Calculated properties

formula; symmetry; system; method; remark; surface energy [J/m2]
MgNi2Si2Y; P-3m1; (10-10) facet, 17.4 Å film; DFT (LDA); doubtful: it includes the strain energy of another functional's geometry; 2.2